DFT results

trivalent silicon defect bonded to three oxygen atoms near the SiO2/Si(001) interface in model 2, in a-SiO2 2.6 Å from interface 1, Fermi energy at the Si valence-band edge, against the isolated H2 molecule | HSE06 (remark: one site in one model; its depth differs with its charge; not checked against measurements) | formation energy starting from the H-saturated site, charge state q = +1: 1.97 eV